Simulation summary

Compound, Space group, Case, Functional, Remark, Result
polar orthorhombic (Pca21) Hf0.5Zr0.5O2 with Ti on 12.5% of the cation sites, -, "(111) film, equibiaxial strain +2%, one SQS realization, cell contents Hf14Zr14Ti4O64", r2SCAN+rVV10, not checked against measurements, "average low-frequency dielectric constant at constant strain 36.3; clamped out-of-plane dielectric constant of the film (static) 36.8; average ion-clamped dielectric constant ε∞ 5.07; εa at fixed strain (static, long axis) 24.5; clamped static relative permittivity along b 38.2; static k value along the polar c axis at fixed strain 46.1"
polar orthorhombic (Pca21) ZrO2 with Ba on 3.12% of the cation sites and W on 3.12% of the cation sites, -, "stress-free, one quasi-random Zr30BaWO64 cell, uniform polarization reversal with the polar and spacer layers swapping roles", DFT-PBEsol, not checked against measurements, "polarization switching barrier 31.7 meV per formula unit; energy of the switched state referenced to the as-built state, dopants staying on the same sites 0.2 meV per formula unit; ferroelectric polarization Ps along c, half of the total reversal 2P_s 52.8 μC cm⁻²"
non-crystalline Ga2O3, -, "O atom (bonded to 3 Ga; 3.98 Å from the defect) at an O vacancy (charge +2; the missing O was bonded to 3 Ga; nearest metals Ga at 2.3 Å, Ga at 2.3 Å, Ga at 2.5 Å, Ga at 3.1 Å and Ga at 3.1 Å)", DFT-r2SCAN, "not checked against measurements; a learned potential made the glass; without the cell's charged background, about 0.2 eV higher per unit of positive charge; with the core hole its sign may differ", "initial-state contribution to the O 1s binding energy shift from the average over O atoms in the defect-free film 0.14 eV; O 1s binding energy shift in the initial-state approximation, relative to the same atom without the defect 0.25 eV"
amorphous Ga-Zn oxide (Ga:Zn = 2:1), -, "O atom (bonded to 2 Ga and 2 Zn; 3.94 Å from the defect) at interstitial H (charge +1; as a hydroxyl; nearest metals Ga at 2.3 Å, Zn at 2.5 Å, Zn at 2.5 Å, Ga at 2.9 Å and Ga at 3.1 Å)", LAK on r2SCAN geometries, such values missed their lab check; a learned potential made the glass, C_Q(¹⁷O) -3.31 MHz
the reaction SiH2I2* → SiHI2* + H* on Si-terminated IrSi(011) (axes b < a < c) precovered with 2.5 CH2CHCH2 per nm², -, 1.57 nm² cell, RPBE//rev-vdW-DF2, it binds differently on the clean surface, "ETS(covered) − ETS(clean), both relative to the gas phase 0.87 eV"
aluminium nitride (AlN), -, "point defect N_Al, charge +3, Cs symmetry, local vibrational mode: the highest of 2, mainly a stretch of N-N", DFT-r2SCAN, -, proportion of the vibrational mode's kinetic energy localised on the nitrogen of the defect 0.66; fraction of the mode's kinetic energy on one N atom 1.34 Å from the defect N atom 0.23; mode KE fraction on an N neighbour at 1.39 Å from the defect N (higher value of 2 such neighbours) 0.03; fractional contribution to the mode kinetic energy from the lesser contributor of 2 nitrogen atoms 1.39 Å from the defect's nitrogen 0.03; vibration angle of the defect's N atom with respect to the c-axis 14 degrees
dinickel silicide (Ni2Si), "Pnma, #62", "Mo_i migration, short axis b, intermediate axis a, long axis c", DFT-r2SCAN, "not checked against measurements; the whole cell distorts, so it may depend on the cell's size", "activation energy for migration in the [010] direction 2.04 eV; migration barrier in all three dimensions 2.36 eV; formation energy of the highest transition state for Mo migration, referenced to bulk Mo 5.93 eV"
GaAl7N8, "Cm, #8", "point defect Gd_Al, ordered alloy, Wyckoff position 2a, neighbors: 4 N, mean distance 1.90 Å, optimal growth conditions for incorporation on this site, element-referenced chemical potentials Gd: -2.37 eV, Al: -1.98 eV", r2SCAN with HSE06 band edges, not converged with the cell's size; the guest's 4f shell is frozen; not checked against measurements, defect formation energy at the valence band maximum (q = 0) 2.29 eV; defect formation energy at the valence band maximum (q = -1) 8.11 eV; defect formation enthalpy with the Fermi energy at midgap 2.29 eV
corundum (aluminum(III) oxide), -, "point defect Ta_Al, -1 charge state, S = 3/2, symmetry close to C3", r2SCAN on HSE06 geometries, -, combined contribution of all aluminum atoms to the net spin magnetisation 0.14 electrons; combined contribution of all oxygen atoms to the net spin magnetisation 0.82 electrons; combined contribution of all tantalum atoms to the net spin magnetisation 2.04 electrons
a Ge vacancy near the interface of GeO2 on Ge(001), -, "5.1 Å into the Ge from interface 1, at a site bonded to 4 Ge", DFT-HSE06, one site in one model; this method missed its lab check, "73Ge isotropic hyperfine interaction at the main spin-bearing atom, charge state +1 -138.4 MHz"
"Ru(0001), with a quarter layer of O in hcp hollows (2×2)", -, "Cl atom (bonded to 3 Ru of the surface; one of 2 alike) of reacted WCl6 (split into Cl4W (on O and Ru) and 2 × Cl (on Ru)), coverage 0.99 per nm²", r2SCAN ΔSCF on r2SCAN+rVV10 geometries, not checked against measurements; other products may be lower, "BE(Cl 2p3/2) + Φ(adsorbate-free surface) − BE(Cl 2p3/2, Cl bonded to W in WCl6 gas) -2.14 eV; Cl 2p3/2 BE shift, initial-state part (adsorbate-free surface WF added, reference: Cl bonded to W in gas-phase WCl6) 0.30 eV; Cl 2p3/2 BE shift due to final-state effects, referenced to Cl bound to W in WCl6 vapor (WF of the adsorbate-free surface added to the BE) -2.44 eV"
Br loss from NbBr5* to give NbBr4* and Br* on the Si-terminated (10-12) facet of NbSi2 already carrying 9.8 H adatoms per nm², -, simulation cell of 1.53 nm² in the surface plane, optB88-vdW//rev-vdW-DF2, "the same calculation in rev-vdW-DF2 missed its lab check on clean surfaces' barriers; the surface itself rearranges; the layer rearranges into a higher form than its reference, and a lower one may exist", "apparent activation barrier, referenced to the gas-phase reactant -1.26 eV; ETS(covered) − ETS(clean), both relative to the gas phase 1.34 eV"
gas-phase reaction TaCl4(NMe2) → TaHCl4 + MeN=CH2, -, -, transition-state theory on r2SCAN-D4//PBE0-D3(BJ), not checked against measurements; the saddle lies below the separated products, log10 of the high-pressure-limit unimolecular rate constant k∞ in s⁻¹ at 400 °C -1.1
a-In-Mg-Zn-O (In:Mg:Zn = 3:1:2) containing an H_i defect, -, -, DD-PBE0, "a learned potential made the glass; not checked against measurements; some of its traps are shallow in r2SCAN, and may ionise in a larger cell", "standard deviation of the ε(+1/-1) transition level across defect sites 0.28 eV; σ of ε(+1/-1) over sites, after any downhill hop at each charge 0.29 eV"
hydroxylated monoclinic ZrO2(-111) surface bearing 4.5 bridging OH per nm², -, "reaction O-H* + Sn(NMe2)4 → O-Sn(NMe2)3* + HNMe2 (first ligand exchange), periodic cell with a 1.33 nm² cross section", RPBE//r2SCAN+rVV10, not checked against measurements; includes a rearrangement of the surface, E(pre-reaction complex) − E(surface) − E(gas-phase reactant) 0.86 eV
the reaction Al(CH3CH(CH2)CH3)2(dmap)* → Al(CH3CH(CH2)CH3)2* + dmap* on Al-terminated NiAl(100), -, dmap: 1-dimethylamino-2-propoxide, optB88-vdW//rev-vdW-DF2, this method puts whole depositions too far uphill, "reaction energy E_rxn, non-interacting separate adsorbates 0.05 eV"
reaction Ni(iPr-dad)2(g) + 2 SiH2I2(g) → NiSi2(s) + 2 iPr-dad(g) + 2 H2(g) + 2 I2(g), -, "iPr-dad: 1,4-diisopropyl-1,4-diazabutadiene", ωB97M(2) with measured sublimation enthalpies and rev-vdW-DF2's formation energy of the solid, the same calculation in ωB97M-V missed its lab check, reaction enthalpy ΔH at T = 298 K 2.12 eV
Si–C bond oxidation by H2SO5 in aqueous solution for the Si(OH)2F-CH3 cluster model of low-k organosilicate glass, -, "3 additional explicit water molecules, 1 M preassociated etchant, stepwise oxidation", r2SCAN-D4/SMD//B3LYP-D4, "this method missed its lab check; in ωB97M-V/SMD it lies below a neighboring minimum, so is no barrier from that side", free energy of TS1 with respect to the isolated reactants at 25 °C (Si–O formation with 2 H transfers) 48.1 kJ mol⁻¹
amorphous In-Ga-Zn-O (In:Ga:Zn = 1:2:1), -, "Ga atom (neighbours O at 1.81, 1.83 and 1.86 Å; H at 1.61 Å; nearest metal Ga at 2.82 Å; 1.61 Å from the defect) at an O vacancy holding two H (charge 0; as two H on metals; the missing O was bonded to 2 Ga and 1 Zn; nearest metals Zn at 1.7 Å, Ga at 1.9 Å, Ga at 2.1 Å, Ga at 3.1 Å and Zn at 3.3 Å)", HSE06 on r2SCAN geometries, such values missed their lab check; a learned potential made the glass, ⁷¹Ga C_Q -10.2 MHz; quadrupolar asymmetry 0.26
clean Ir(111), -, "C atom (in a molecule with no bond to the surface; bonded to 3 H and C; one of 4 alike) of intact adsorbed SiH3(NiPr2), adsorbed at an areal density of 0.98/nm²", RPBE ΔSCF on r2SCAN+rVV10 geometries, "not checked against measurements; at best metastable, as a reacted form is lower", "C 1s CLS (reference: C bonded to 3 H and C in SiH3(NiPr2) gas, adsorbate-free surface WF added) -1.33 eV"
bare Cu(111), -, "surface Cu atom (bonded to H and 9 Cu; level with the adsorbate-free surface's top heavy atom; one of 3 alike) beside the adsorbed product of the step Me* → CH2* + H* (earlier: Me is adsorbed alone), coverage 1.14 per nm²", PBEsol ΔSCF on r2SCAN+rVV10 geometries, the product may have lower forms, Cu 2p3/2 core-level binding energy relative to EF (calibrated against one experimental peak) 932.71 eV; XPS chemical shift of Cu 2p3/2 from the substrate component -0.10 eV
Aurivillius-phase strontium bismuth tantalum oxide, "Cmc21, #36", point defect Zn_Bi, r2SCAN with HSE06 band edges, a further charge may be stable; this method missed its lab check, lowest stable charge state q -1 e
"Mg-doped polar orthorhombic (Pca2_1) ZrO2 with Mg on 3.12% of cation sites, compensating vacancies on 1.56% and uncompensated vacancies on 1.56% of the O sites", -, "σ = 0, one Zr31MgO62 SQS supercell, coherent polarization reversal with polar/spacer layer exchange", r2SCAN+rVV10, not checked against measurements, "polarization switching barrier 39.9 meV per formula unit; energy of the switched state referenced to the as-built state, dopants staying on the same sites 24.5 meV per formula unit; ferroelectric polarization Ps along c, half of the total reversal 2P_s 50.6 μC cm⁻²"
surface step SiCl2CH3* → CH3* + SiCl2* on molybdenum/silicon-terminated tetragonal MoSi2(110), -, -, optB88-vdW//rev-vdW-DF2, the same calculation in rev-vdW-DF2 missed its lab check, forward activation barrier from the adsorbed reactant 1.42 eV
reaction MoH2(NH3)Cp2* → MoH(NH3)Cp2* + H* on Mo/N-terminated β-Mo2N(001), -, -, harmonic transition-state theory on optB88-vdW//rev-vdW-DF2, "the same calculation in rev-vdW-DF2 missed its lab check on barriers; an adsorbate's ring lies on the surface, and has nearly left its metal; the barrier may be far too high, as the path may not begin at the reactant's lowest pose", "decadic logarithm of the forward rate coefficient in s⁻¹ at 200 °C 6.1; decadic logarithm of the forward rate coefficient in s⁻¹ at 300 °C 7.6; decadic logarithm of the forward rate coefficient in s⁻¹ at 400 °C 8.6; log10 of the reverse rate constant in s⁻¹ at 300 °C, per site at unit coverages 8.7"
Ga_As near the HfO2/GaAs(110) interface, -, "IF 1, upper (110) GaAs face against HfO2, depth 5.2 Å in GaAs, NN: 4 Ga", DFT-HSE06, one site in one model; this method missed its lab check, "thermodynamic charge transition level ε(+1/0) referenced to the GaAs valence band maximum 0.05 eV; depth of the (+1/0) level below the GaAs conduction band minimum 1.20 eV; Et − Ev (+1/0), a-HfO2 3.47 eV; conduction band minimum of amorphous HfO2 minus the (+1/0) charge transition level 2.08 eV; thermodynamic charge transition level ε(0/-1) referenced to the GaAs valence band maximum 0.46 eV; depth of the (0/-1) level below the GaAs conduction band minimum 0.79 eV"
gas-phase ligand exchange between Ga(C2H5)2F and Zn(C2H5)2 to form Ga(C2H5)3 and Zn(C2H5)F, -, -, PBE0-D3(BJ)//ωB97X-D3(BJ), not checked against measurements, molar reaction enthalpy ΔrH at T = 298 K 13.3 kJ mol⁻¹
gaseous Sn(OAc), -, name: (acetato)tin, binary-encounter-Bethe (BEB) theory on G0W0 levels//ωB97X-D3(BJ), not checked against measurements, total electron ionization cross section at 50 eV 11.6 Å²; total electron ionization cross section at 70 eV 12.2 Å²; total electron ionization cross section at 100 eV 11.8 Å²; total electron ionization cross section at 200 eV 9.37 Å²; total electron ionization cross section at 500 eV 5.54 Å²; total electron ionization cross section at 1000 eV 3.37 Å²
"MFM capacitor at 0 V (ferroelectric: Pca21 Hf0.5Zr0.5O2 (001), both electrodes: Si-terminated CoSi2 (001))", -, "8 cation planes thick, ordered alloy, fluorite-type CoSi2 strained to fit the film, abrupt single-domain model, polarization counted from cubic fluorite, with 1/2 O removed for each outermost cation at its top interface, polarized away from the top interface", TASK on r2SCAN+rVV10 geometries, not checked against measurements; the electrode is strained by up to 5.1%, n-type Schottky barrier shift at the top interface with respect to the stoichiometric case 0.26 eV
clean Co(0001), -, "surface Co atom (bonded to 9 Co, and to N of the adsorbate; 0.1 Å above the adsorbate-free surface's top heavy atom) beside the adsorbed product of the step NH3 → NH2* + H* (NH3 dissociates at a bond to H), adsorbed at an areal density of 1.19/nm²", RPBE ΔSCF on r2SCAN+rVV10 geometries, "its calibration, in a metal, may not carry over; the product may have lower forms; about the mean of a spin-split line", Co 2p3/2 core-level binding energy relative to EF (calibrated against one experimental peak) 778.28 eV
otherwise H-terminated Ge(001)-(2×1), -, "reaction SiH3Cl(g) → SiH2Cl* + H* (dissociative adsorption; SiH2Cl goes to the Ge atom and H to the Sn atom) at the two atoms of one dimer (bare Ge and bare Sn), 2.56 nm² slab cell", RPBE//r2SCAN+rVV10, not checked against measurements, "adsorption energy before reaction, E(adsorbed) − E(separated) 0.17 eV; reaction energy from separated reactants to product -0.57 eV"
"(100)-oriented Si0.5Ge0.5 (2×1 reconstruction, starting termination of one H per dimer atom, subsequent HF uptake of 3.3 nm⁻²)", -, "recoil ejection of GeHSiF3 from the surface, whole GeHSiF3 group kicked along the outward surface normal, 2 Ge–Ge bonds to the surface, group's Ge atom 3.13 Å below the topmost atom, 1.22 nm² cell, 0 K", HSE06 on r2SCAN geometries, not checked against measurements, ΔE for removal of neutral GeHSiF3 to infinity (all atoms frozen) 4.14 eV